{"compound": "slab model of the orthorhombic Pbcn HfO2 (100) surface (free-standing, 4 cation layers)", "system": "indices in the a, b, c = 4.9, 5.7, 5.2 Å setting, adsorbate-free", "method": "r²SCAN+rVV10", "remark": "not checked against measurements; it may have no barrier to the lower form; only metastable", "E_surf (mean of both faces) [J m⁻²]": 2.34, "excess energy over the monoclinic bulk crystal (space group P21/c) [meV per cation]": 1205.6, "energy relative to the most stable structure found for this film [meV per cation]": 54, "unsigned vacuum potential jump ΔV_vac between opposite faces [eV]": 0.00}
{"compound": "slab model of the orthorhombic Pbcn Hf0.5Zr0.5O2 (111) surface (free-standing, 5 cation layers)", "system": "hkl relative to a 4.9 Å × 5.7 Å × 5.2 Å cell, alternating Hf and Zr cation planes, each surface covered with 1 HF per 48 Å² cell", "method": "PBEsol on r²SCAN+rVV10 geometries", "remark": "not checked against measurements; it may have no barrier to the lower form; only metastable", "E_surf (mean of both faces, relative to the crystal and free HF at 0 K) [J m⁻²]": 0.52, "ΔE vs. bulk m-phase (P21/c) and free HF at 0 K [meV per cation]": 304.4}
{"compound": "Ir", "space_group": "Fm-3m, no. 225", "system": "(7 5 -1) facet, unreconstructed (110) vicinal", "method": "RPBE on rescaled PBEsol geometries", "remark": "not checked against measurements", "E_surf [J m⁻²]": 2.66}
{"compound": "slab model of the orthorhombic Pbcn ZrO2 (111) surface (free-standing, 3 cation layers)", "system": "indices in the a, b, c = 5.0, 5.6, 5.2 Å setting, adsorbate-free", "method": "r²SCAN+rVV10", "remark": "not checked against measurements; the Pbcn crystal isn't quite a minimum; it may have no barrier to the lower form; only metastable", "E_surf (mean of both faces) [J m⁻²]": 1.67, "excess energy over the monoclinic bulk crystal (space group P21/c) [meV per cation]": 979.9, "energy relative to the most stable structure found for this film [meV per cation]": 159, "unsigned vacuum potential jump ΔV_vac between opposite faces [eV]": 0.45}